tetragonal TiSrO3 (I4/mcm), substitutional molybdenum impurity at the titanium site, charge +1, spin 1/2, about C1 symmetry, nucleus: Ti with 6 O at 1.89 to 2.02 Å, 3.92 Å from the atom with the most spin / DFT-HSE06 (remark: hardly checked against measurements for such a metal; some of the distortion may be the host's own) / ⁴⁷Ti isotropic hyperfine coupling constant 1.65 MHz / dipolar hyperfine constant T for ⁴⁷Ti (A∥ = a_iso + 2T) 0.38 MHz
beta-Ga2O3 (C2/m), Ti on Ga's site next to Zn on Ga's site, charge +1, spin 1/2, on the Ga site with 4 O at a mean 1.84 Å and the Ga site with 6 O at a mean 2.00 Å, about C1 symmetry, nucleus: Ti with 6 O at 1.81 to 2.14 Å, part of the defect, 4.65 Å from the atom with the most spin / DD-PBE0 on HSE06 geometries (remark: transition-metal guests' couplings missed their lab check) / ⁴⁷Ti isotropic hyperfine coupling constant -0.05 MHz / dipolar hyperfine constant T for ⁴⁷Ti (A∥ = a_iso + 2T) -0.04 MHz
rutile TiO2 (P42/mnm), Ir on Ti's site, charge +1, spin 1, about D2h symmetry, nucleus: Ti with 6 O at 1.88 to 2.05 Å, 3.61 Å from the atom with the most spin, mean of 4 alike / DD-PBE0 on HSE06 geometries (remark: hardly checked against measurements for such a metal) / ⁴⁷Ti isotropic hyperfine coupling constant -0.19 MHz / dipolar hyperfine constant T for ⁴⁷Ti (A∥ = a_iso + 2T) -0.30 MHz
zinc-blende GaP (F-43m), Ti on Ga's site, charge -1, spin 1, about Td symmetry, nucleus: Ti with 4 P at 2.45 Å, part of the defect and with the most spin / DFT-HSE06 (remark: transition-metal guests' couplings missed their lab check; much of the isotropic part may be the PAW potential's error; the orbital term is left out, and may be large) / ⁴⁷Ti isotropic hyperfine coupling constant 22.6 MHz
ZrHfO4 (Pc), yttrium-titanium pair (Y_Hf–Ti_Hf), polar orthorhombic phase, Hf and Zr in alternate (001) planes, charge 0, spin 1/2, about C1 symmetry, nucleus: Ti with 7 O at 1.87 to 2.35 Å, part of the defect, 2.14 Å from the atom with the most spin / r2SCAN on HSE06 geometries (remark: transition-metal guests' couplings missed their lab check; a lower, rearranged state exists; much of the isotropic part may be the PAW potential's error; the orbital term is left out, and may be large; in a test radical the isotropic part was over 25% off the all-electron value) / ⁴⁷Ti isotropic hyperfine coupling constant 5.43 MHz
4H-SiC, titanium-chlorine pair (Ti_Si–Cl_C), 4H polytype, charge +1, spin 1, on the quasi-cubic site of C and the quasi-cubic site of Si, about Cs symmetry, nucleus: Ti with 4 C at 1.96 to 2.38 Å, 1 Cl at 2.41 Å and 1 Si at 2.63 Å, part of the defect and with the most spin / PBEsol on HSE06 geometries (remark: transition-metal guests' couplings missed their lab check; the ground state is unsure; much of the isotropic part may be the PAW potential's error; the orbital term is left out, and may be large) / ⁴⁷Ti isotropic hyperfine coupling constant 11.8 MHz
monoclinic ZrO2 (P21/c), Ti on Zr's site next to a vacancy of O, charge 0, spin 1, on the O site with 3 Zr at a mean 2.09 Å, about C1 symmetry, nucleus: Ti with 6 O at 2.04 to 2.28 Å, part of the defect and with the most spin / DFT-HSE06 (remark: transition-metal guests' couplings missed their lab check; much of the isotropic part may be the PAW potential's error; the orbital term is left out, and may be large) / ⁴⁷Ti isotropic hyperfine coupling constant 13.7 MHz
HfO2 (Pca21), Si on Hf's site next to Ti on Hf's site, charge -3, spin 3/2, about C1 symmetry, nucleus: Ti with 7 O at 2.19 to 2.40 Å, part of the defect and with the most spin / DFT-HSE06 (remark: transition-metal guests' couplings missed their lab check; a state with opposed spins is lower; the ground state is unsure; much of the isotropic part may be the PAW potential's error; the electron may be partly the host's own; the orbital term is left out, and may be large) / ⁴⁷Ti isotropic hyperfine coupling constant 27.5 MHz
β-Si3N4, titanium-silicon pair (Ti_Si–Si_N), charge 0, spin 1/2, on the N site with 3 Si at a mean 1.73 Å, about Cs symmetry, nucleus: Ti with 4 N at 2.15 to 2.52 Å and 1 Si at 2.32 Å, part of the defect and with the most spin / DFT-HSE06 (remark: transition-metal guests' couplings missed their lab check; much of the isotropic part may be the PAW potential's error; the orbital term is left out, and may be large) / ⁴⁷Ti isotropic hyperfine coupling constant 42.4 MHz
hafnon (HfSiO4), titanium-nitrogen pair (Ti_Hf–N_O), charge 0, spin 1/2, about Cs symmetry, nucleus: Ti with 7 O at 2.01 to 2.27 Å and 1 N at 2.06 Å, part of the defect, 2.06 Å from the atom with the most spin / PBEsol on HSE06 geometries (remark: transition-metal guests' couplings missed their lab check) / ⁴⁷Ti isotropic hyperfine coupling constant 3.40 MHz / dipolar hyperfine constant T for ⁴⁷Ti (A∥ = a_iso + 2T) -0.33 MHz